{"compound": "O vacancy near the interface of Hf0.5Zr0.5O2/SiO2 on the (001) surface of Si", "system": "0.9 Å into the amorphous SiO2 from interface 2, the first interface of SiO2 with Hf0.5Zr0.5O2, total charge +1, reaction: H in the O vacancy → the vacancy + H on a nearby anion", "method": "HISS + transition-state theory with a kT/h prefactor", "remark": "one path at one site in one model; not checked against measurements", "base-10 logarithm of the zero-point-corrected forward rate in s⁻¹ at 125 °C": -27.1, "base-10 logarithm of the zero-point-corrected forward rate in s⁻¹ at 400 °C": -10.5, "zero-point-corrected log10 of the reverse reaction rate in s⁻¹ at 125 °C": 3.0, "zero-point-corrected log10 of the reverse reaction rate in s⁻¹ at 400 °C": 7.3}
{"compound": "C₃≡Si• centre near the nitrided SiO2/4H-SiC interfaces on the polar faces", "system": "0.7 Å into the 4H-SiC from interface 1, the Si face, (0001), of 4H-SiC against nitrided SiO2, total charge 0, reaction: Si-H → bare Si + H in a nearby bond", "method": "HISS + transition-state theory with a kT/h prefactor", "remark": "one path at one site in one model; the bonds that change differ from those named; the same calculation in HSE06 missed its lab check", "base-10 logarithm of the zero-point-corrected forward rate in s⁻¹ at 125 °C": -45.1, "base-10 logarithm of the zero-point-corrected forward rate in s⁻¹ at 400 °C": -21.2, "zero-point-corrected log10 of the reverse reaction rate in s⁻¹ at 125 °C": 8.4, "zero-point-corrected log10 of the reverse reaction rate in s⁻¹ at 400 °C": 10.5}
{"compound": "Si3≡Si• dangling bond near the SiO2/Si(001) interface", "system": "0.7 Å into the Si from interface 2, total charge +1, reaction: Si-H + H in a bond of the channel → bare Si + H2", "method": "HSE06 + transition-state theory with a kT/h prefactor", "remark": "one path at one site in one model; an end point may not be fully relaxed; the reactants have a lower arrangement; this method missed its lab check", "base-10 logarithm of the zero-point-corrected forward rate in s⁻¹ at 125 °C": 5.3, "base-10 logarithm of the zero-point-corrected forward rate in s⁻¹ at 400 °C": 8.7}
{"compound": "an As dangling bond (backed by one As, one Ga and one In) near the interface of Al2O3 on As-terminated In0.5Ga0.5As(001)", "system": "1.4 Å into the In0.5Ga0.5As from interface 2, the lower As-terminated (001) face of In0.5Ga0.5As against Al2O3, total charge 0, reaction: As-H → bare As + H on a nearby anion", "method": "HSE06 + transition-state theory with a kT/h prefactor", "remark": "one path at one site in one model; not checked against measurements", "base-10 logarithm of the zero-point-corrected forward rate in s⁻¹ at 125 °C": 5.8, "base-10 logarithm of the zero-point-corrected forward rate in s⁻¹ at 400 °C": 9.0}
{"compound": "SiO2 on Si0.75Ge0.25(110) strained to Si", "system": "Si dangling bond (backed by three Si, a centre of the Pb family) near the interface, 0.9 Å into the Si0.75Ge0.25 from interface 1, total charge +1, reaction: Si-H + H on an anion → bare Si + H2", "method": "HSE06 + transition-state theory with a kT/h prefactor", "remark": "one path at one site in one model; this method missed its lab check", "base-10 logarithm of the zero-point-corrected forward rate in s⁻¹ at 125 °C": 4.9, "base-10 logarithm of the zero-point-corrected forward rate in s⁻¹ at 400 °C": 8.4, "zero-point-corrected log10 of the reverse reaction rate in s⁻¹ at 125 °C": 8.0, "zero-point-corrected log10 of the reverse reaction rate in s⁻¹ at 400 °C": 10.2}
{"compound": "near-interface oxygen vacancy in a-SiO2/a-InGaZnO4", "system": "3.1 Å into the amorphous InGaZnO4 from interface 2, total charge +1, reaction: H in the O vacancy → the vacancy + H on a nearby anion", "method": "HISS + transition-state theory with a kT/h prefactor", "remark": "one path at one site in one model; not checked against measurements", "base-10 logarithm of the zero-point-corrected forward rate in s⁻¹ at 125 °C": -1.5, "base-10 logarithm of the zero-point-corrected forward rate in s⁻¹ at 400 °C": 4.6}
{"compound": "threefold-coordinated Ge atom bonded to two Ge and one O, close to the GeO2/Ge(001) interface", "system": "0.9 Å into the Ge from interface 1, total charge 0, reaction: Ge• + H2 → Ge-H + H", "method": "r²SCAN + transition-state theory with a kT/h prefactor", "remark": "one path at one site in one model; the released atom ends up bonded, not free; not checked against measurements", "base-10 logarithm of the zero-point-corrected forward rate in s⁻¹ at 125 °C": -1.5, "base-10 logarithm of the zero-point-corrected forward rate in s⁻¹ at 400 °C": 4.6}
{"compound": "HfO2/SiO2/Si(110)", "system": "Si dangling bond (backed by three Si, a centre of the Pb family) near the interface, 0.7 Å into the Si from interface 1, the upper (110) face of Si against SiO2, total charge 0, reaction: Si• + H2 → Si-H + H", "method": "HSE06 + transition-state theory with a kT/h prefactor", "remark": "one path at one site in one model; an end point may not be fully relaxed; this method missed its lab check", "base-10 logarithm of the zero-point-corrected forward rate in s⁻¹ at 125 °C": 1.5, "base-10 logarithm of the zero-point-corrected forward rate in s⁻¹ at 400 °C": 6.4}
{"compound": "a regular O atom near the interface of amorphous Al2O3 on amorphous InGa3Zn2O8", "system": "5.2 Å into the amorphous Al2O3 from interface 1, total charge +1, reaction: O-H → H on another O, sought towards the channel's middle", "method": "HSE06 + transition-state theory with a kT/h prefactor", "remark": "one path at one site in one model; the reactants have a lower arrangement; not checked against measurements", "base-10 logarithm of the zero-point-corrected forward rate in s⁻¹ at 125 °C": 8.1, "base-10 logarithm of the zero-point-corrected forward rate in s⁻¹ at 400 °C": 10.3}
{"compound": "near-interface V_O, amorphous HfO2 on 1L WSe2", "system": "2.0 Å into the amorphous HfO2 from interface 1, total charge +2, reaction: H in the O vacancy + H on a nearby anion → the vacancy + H2", "method": "HSE06+D3(BJ) + transition-state theory with a kT/h prefactor", "remark": "one path at one site in one model; an end point may not be fully relaxed; the reactants have a lower arrangement; not checked against measurements", "base-10 logarithm of the zero-point-corrected forward rate in s⁻¹ at 125 °C": 1.8, "base-10 logarithm of the zero-point-corrected forward rate in s⁻¹ at 400 °C": 6.6}
{"compound": "vacant N site near the interface of SiO2 on both polar faces of Al0.25Ga0.75N", "system": "1.3 Å into the Al0.25Ga0.75N from interface 1, the metal face, (0001), of Al0.25Ga0.75N against SiO2, total charge +2, reaction: H in the N vacancy → the vacancy + H on a nearby anion", "method": "r²SCAN + transition-state theory with a kT/h prefactor", "remark": "one path at one site in one model; may include a change elsewhere in the stack; not checked against measurements", "base-10 logarithm of the zero-point-corrected forward rate in s⁻¹ at 125 °C": -5.3, "base-10 logarithm of the zero-point-corrected forward rate in s⁻¹ at 400 °C": 2.3, "zero-point-corrected log10 of the reverse reaction rate in s⁻¹ at 125 °C": -11.0, "zero-point-corrected log10 of the reverse reaction rate in s⁻¹ at 400 °C": -1.0}
{"compound": "(Ga2Al)≡N• dangling bond near the Si3N4/polar Al0.25Ga0.75N interfaces", "system": "0.9 Å into the Al0.25Ga0.75N from interface 2, the N face, (000-1), of Al0.25Ga0.75N against Si3N4, total charge 0, reaction: N• + H2 → N-H + H", "method": "HSE06 + transition-state theory with a kT/h prefactor", "remark": "one path at one site in one model; the released atom ends up bonded, not free; an end point may not be fully relaxed; more than one step, with one saddle converged; not checked against measurements", "base-10 logarithm of the zero-point-corrected forward rate in s⁻¹ at 125 °C": 10.7, "base-10 logarithm of the zero-point-corrected forward rate in s⁻¹ at 400 °C": 11.9}
{"compound": "Ga DB backed by three N atoms near the Al0.25Ga0.75N(0001)/Al2O3 interface", "system": "0.9 Å into the Al0.25Ga0.75N from interface 1, the Ga face, (0001), of Al0.25Ga0.75N against Al2O3, total charge 0, reaction: Ga• + H2 → Ga-H + H", "method": "r²SCAN+rVV10 + transition-state theory with a kT/h prefactor", "remark": "one path at one site in one model; not checked against measurements", "base-10 logarithm of the zero-point-corrected forward rate in s⁻¹ at 125 °C": 7.0, "base-10 logarithm of the zero-point-corrected forward rate in s⁻¹ at 400 °C": 9.7}
{"compound": "near-interface oxygen vacancy in a-Al2O3/a-In3GaZn2O8", "system": "2.1 Å into the amorphous Al2O3 from interface 2, total charge +1, reaction: H in the O vacancy → the vacancy + H on a nearby anion", "method": "r²SCAN + transition-state theory with a kT/h prefactor", "remark": "one path at one site in one model; not checked against measurements", "base-10 logarithm of the zero-point-corrected forward rate in s⁻¹ at 125 °C": -25.5, "base-10 logarithm of the zero-point-corrected forward rate in s⁻¹ at 400 °C": -9.6}
{"compound": "near-interface oxygen vacancy in a-ZrO2/a-Al2O3", "system": "0.1 Å into the amorphous Al2O3 from interface 1, total charge +1, reaction: H in the O vacancy → the vacancy + H on a nearby anion", "method": "HISS + transition-state theory with a kT/h prefactor", "remark": "one path at one site in one model; not checked against measurements", "base-10 logarithm of the zero-point-corrected forward rate in s⁻¹ at 125 °C": -15.6, "base-10 logarithm of the zero-point-corrected forward rate in s⁻¹ at 400 °C": -3.7}
{"compound": "O vacancy near the interface of monoclinic HfO2(001) on amorphous SiO2", "system": "0.6 Å into the amorphous SiO2 from interface 1, total charge 0, reaction: the O vacancy + H2 → 2 H on its cations", "method": "HSE06 + transition-state theory with a kT/h prefactor", "remark": "one path at one site in one model; a lower spin state wasn't relaxed; not checked against measurements", "base-10 logarithm of the zero-point-corrected forward rate in s⁻¹ at 125 °C": 7.2, "base-10 logarithm of the zero-point-corrected forward rate in s⁻¹ at 400 °C": 9.8, "zero-point-corrected log10 of the reverse reaction rate in s⁻¹ at 125 °C": -11.1, "zero-point-corrected log10 of the reverse reaction rate in s⁻¹ at 400 °C": -1.1}